RbClO4 (Pnma): calculated and measured properties

Formation energy: experiment: -437.19 kJ/mol, or -0.7552 eV/atom (formation enthalpy, 298 K); -434.4 kJ/mol, or -0.7504 eV/atom (formation enthalpy, 298.15 K) | calculated: r²SCAN -0.742 eV/atom; r2SCAN+rVV10 -0.783 eV/atom; HSE06 -0.64 eV/atom
Density: experiment: 3.01 g/cm³ | calculated: r²SCAN 3.07 g/cm³; HSE06 2.9 g/cm³; r2SCAN+rVV10 3.2 g/cm³
Bulk modulus: experiment: 17.1 GPa | calculated: r²SCAN 18.5 GPa